DFT results

CH2CCH2 adsorbed on Ni-terminated δ-Ni2Si(100) (axes b < a < c) precovered with 1.9 Cl per nm², surface cell area 1.05 nm² by rev-vdW-DF2 (remark: the layer rearranges into a higher form than its reference, and a lower one may exist) → shortest bond from adsorbate C to surface Ni 2.00 Å, longest C-H bond length within the adsorbate 1.10 Å, longest C-C bond length within the adsorbate 1.40 Å